DFT results

According to r²SCAN, Mn<sub>2</sub>ZrO<sub>6</sub> (space group P4<sub>2</sub>/mnm, tetragonal) has a maximum local magnetic moment of 2.43 μ_B, a volume magnetization μ<sub>0M</sub> of 0.00 T and an energy of the lowest non-ferromagnetic order relative to the ferromagnetic state of -56 meV per magnetic atom.
According to r2SCAN+rVV10, WP<sub>2</sub>Se<sub>7</sub> (space group C2, monoclinic) has a net magnetic moment μ of 0.0 μB per atom.
According to r2SCAN+U, Fe17Ti7O32 (space group P1) has a net magnetic moment μ of 1.1 μB per atom.
At the HSE06, without spin-orbit coupling level, B1 scandium mononitride shows a calculated bandgap of the PV cell absorber of 0.92 eV. As measured, it has a band gap of 0.9 eV.
At the r²SCAN level, CaMn2GeN4 (space group Cmcm) shows a formation energy per atom of -0.5 eV per atom.
According to r²SCAN, AcThFe<sub>4</sub>Ge<sub>4</sub> (space group C2/m, monoclinic) has a volume of 19 Å^3/atom.
At the r2SCAN+U level, SrMnSi2O6 (space group I4/m) shows a formation energy per atom of -3.0 eV per atom.
At the r2SCAN+U level, CoFe<sub>2</sub>In<sub>3</sub>AlO<sub>10</sub> (space group R3m, rhombohedral) shows a ΔE vs. competing phases of 35 meV atom⁻¹.